According to r²SCAN+rVV10, Cr$_{2}$Te$_{2}$Se (P6$_{3}$/mmc) has a calculated minimum vertical gap between the valence and conduction bands of 1.14 eV and a calculated band-gap energy (incl. SOC) of 0.13 eV.

At the PBE0 level, ZnFeO$_{2}$ (P$\bar{4}$m2) shows a highest magnetic moment on any atom of 3.29 Bohr magnetons, a magnetic polarization J of 0.00 T and an energy advantage of parallel spin alignment over the best alternative arrangement of -132 meV per magnetic atom.